Calculated properties

DFT (r2SCAN) predicts that ErBO3 [C2/c] has a Fröhlich polaron coupling constant αh of valence-band holes of 6.36, a mean longitudinal optical phonon energy ħω_LO of 71 meV, an optical dielectric constant entering the Fröhlich polaron model of 3.33 and a zero-frequency permittivity ε(0) used in polaron modelling of 11.6.